HfTi2Si3 (space group C2/c) by MS-PBEl (remark: doubtful: it includes the strain energy of another functional's geometry) -> energy relative to the C2 order 0.710 meV/atom
BaMoF6 (space group No. 148) by DFT-LDA -> spin polarisation near the Fermi level 100 %, largest spin moment on one atom 1.613 μB
MoCu3RuNi3 (space group No. 25) by HSE -> density of states within about 0.4 eV of the Fermi level 0.640 states/eV per atom
Hf4MoSi3 (space group No. 140) by GGA-PBEsol -> density of states within about 0.4 eV of the Fermi level 0.545 states/eV per atom
Sr3TiFe2O9 (space group No. 123) by TASK -> density of states within about 0.4 eV of the Fermi level 0.117 states/eV per atom, spin polarisation near the Fermi level 39.87 %, largest spin moment on one atom 3.614 μB
Hg4Se3S (space group No. 9) by r²SCAN+D3(BJ) -> mean electron mass 0.30 electron masses
MgCd2Te3 (space group No. 5), [100]–[010] shear strain: +3% by HSE -> theoretical smallest direct gap 1.588 eV
hexagonal lanthanum oxysulfide, +3% (0001) biaxial strain by MACE-MPA-0 (machine-learned potential) -> energy relative to the unstrained cell 15.91 meV/atom, mean in-plane stress, positive in tension 4.020 GPa
TiV4W (space group No. 216) by GGA-PBEsol (remark: without LO-TO splitting) -> top optical phonon 401 cm⁻¹
carbon diselenide (space group No. 136) by r²SCAN+D4 -> volume 31.1 Å³ per atom
U3ReO12 (space group No. 229), +1.5% (110) biaxial strain by PET-OMat-S (machine-learned potential) -> volume 17.4 Å³ per atom
NbW2MoSe8 (space group No. 156) by optB86b-vdW -> energy of formation -0.65 eV per atom
antiperovskite Y3SnC by DFT-LDA (remark: doubtful: it includes the strain energy of another functional's geometry) -> energy of formation -0.75 eV per atom
Co6TiSi4 (space group No. 187), P = 8 GPa by r²SCAN -> change in volume -3.202 %
PtIrCu2Al6 (space group No. 156) by MACE-MPA-0 (machine-learned potential) -> elastic constant C44 65.17 GPa, Poisson's ratio (Hill average) 0.281, longitudinal speed of sound in a polycrystal 5.594 km/s, transverse speed of sound in a polycrystal 3.089 km/s, elastic Debye temperature 411.3 K
PdPtCu4Zn6 (space group No. 139) by GGA-PBEsol -> density of states within about 0.4 eV of the Fermi level 0.301 states/eV per atom